Simulation summary

Calculations on the (001) surface of Pt2InGa (space group Pmmn) (slab: large) with DFT (r2SCAN) yield an adsorption energy of H by r2SCAN of -0.20 eV, an adsorption energy of S by r2SCAN of -0.22 eV and an adsorption energy of H less that of S by r2SCAN of 0.02 eV. Calculations on Ag$_2$GeLi$_2$O$_8$SiZn$_2$ (space group P1) with hybrid DFT (HSE06) yield a calculated least direct gap of 3.34 eV, a calculated band gap with spin-orbit coupling of 2.76 eV, a density of 5.08 g/cm³ and an energy above competing phases of 20 meV/atom. Calculations on As$_3$Ba$_4$ (space group I$\bar{4}$3d) with PBEsol, for its lowest face yield a surface energy of 0.34 J/m² and a work function of 2.26 eV. With RPBE, we obtain for the Mn$_{13}$Si$_2$ (001) surface (space group P$\bar{1}$) an adsorption energy of whole N2 in RPBE of -0.49 eV. With r²SCAN+rVV10, we obtain for AsI$_3$ (space group R$\bar{3}$) a net magnetic moment of 0.0 μB/atom. With DFT (r2SCAN), we obtain for Sc2In2N (space group R-3m) a volume of 19 Å³/atom. With DFT (r2SCAN), we obtain for AlO$_3$V (space group R$\bar{3}$) a density of 4.51 g/cm³, an energy above competing phases of 33 meV/atom and a cohesive energy of 6.31 eV/atom. Calculations on C$_2$Mg (space group P4$_2$/mnm) with r²SCAN+rVV10 yield a mean electron effective mass of 0.43 m_e.